We ran DFT (r2SCAN) on Ruddlesden-Popper Sr₃Cr₂O₇ (remark: with most of the surface rearranged) and found that its elongation of the Wulff polyhedron is 1, its Wulff shape flatness is 1.09, its fractional area of the dominant set of symmetry-equivalent faces on the Wulff polyhedron is 39 %, its Wulff-shape surface energy Σγ_hkl A_hkl/ΣA_hkl is 0.787 J/m^2, its formation energy of a 5 nm nanoparticle is -2.674 eV/atom and its equilibrium crystal shape (ECS) sphericity Ψ is 0.89.

When K3SmCl6 (space group R3) is calculated with r²SCAN+rVV10, the shear elastic modulus is 6 GPa and the Young's modulus is 15 GPa.

When Pd32C (space group Pm-3m) (no spin) is calculated with DFT (r2SCAN), the formation enthalpy is 0.02 eV/atom.

When brownmillerite-type Sr₂MnGaO₅ is calculated with DFT (r2SCAN), the relative mass loss Δm/m_0 for the first O₂ release step is 3.4 %.